First-principles data

Formula & Symmetry & Case & Method & Remark & Si-29 contact hyperfine constant [MHz] & b(²⁹Si) (A∥ = a + 2b) [MHz] \\
\hline
4H-SiC & - & gold atom occupying a silicon lattice site, 4H polytype, charge -2, spin 1/2, on the hexagonal site of Si, about Cs symmetry, nucleus: Si with 4 C at 1.80 to 1.91 Å, 3.07 Å from the atom with the most spin, mean of 2 alike & HSE & the isotropic part lacks core polarization & -12.8 & -0.62 \\
diamond cubic Si & Fd$\bar{3}$m, #227 & complex of a cobalt interstitial defect and indium on a lattice site, charge 0, spin 1, about C3v symmetry, nucleus: Si with 4 Si at 2.35 to 2.36 Å, 4.51 Å from the atom with the most spin, mean of 3 alike & DD-PBE0 on HSE06 geometries & the isotropic part lacks core polarization & -3.08 & -0.52 \\